Compound	Case	Theory	Remark	Result
amorphous InGaZnO4 (cooled at 3 K/ps)	O atom (bonded to 2 Ga and 1 Zn at 1.82 to 1.95 Å), defect-free, quenched sample 5	r²SCAN	such values missed their lab check; a learned potential made the glass	nuclear quadrupole coupling constant C_Q of ¹⁷O 5.08 MHz; asymmetry η_Q of the quadrupole coupling tensor 0.32
amorphous Ga-Zn oxide (Ga:Zn = 1:5)	O atom (bonded to 4 Zn; 3.02 Å from the defect) at interstitial H (charge -1; as a hydroxyl; nearest metals Zn at 2.4 Å, Zn at 2.4 Å, Zn at 2.6 Å, Zn at 2.6 Å and Zn at 2.7 Å)	LAK on r²SCAN geometries	such values missed their lab check; a learned potential made the glass; metals trap two of the electrons, and in HSE06 such forms are almost never as stable as charge +1; includes a lasting rearrangement of the glass; the sign means little, as η is near 1	nuclear quadrupole coupling constant C_Q of ¹⁷O -1.00 MHz
amorphous indium-gallium oxide (3:1 In:Ga)	O atom (bonded to 2 In and 1 Ga; 2.78 Å from the defect) at interstitial H (charge +1; as a hydroxyl; nearest metals In at 2.7 Å, In at 2.8 Å, In at 2.8 Å, Ga at 3.0 Å and In at 3.2 Å)	HSE06 on r²SCAN geometries	such values missed their lab check; a learned potential made the glass; includes a lasting rearrangement of the glass	nuclear quadrupole coupling constant C_Q of ¹⁷O 4.90 MHz
amorphous indium-zinc oxide (1:1 In:Zn)	O atom (bonded to 2 In and 2 Zn; 2.93 Å from the defect) at an O vacancy (charge 0; the missing O was bonded to 3 In and 1 Zn; nearest metals Zn at 1.8 Å, In at 2.0 Å, In at 2.5 Å, In at 2.7 Å and Zn at 2.8 Å)	HSE06 on r²SCAN geometries	such values missed their lab check; a learned potential made the glass	nuclear quadrupole coupling constant C_Q of ¹⁷O 1.72 MHz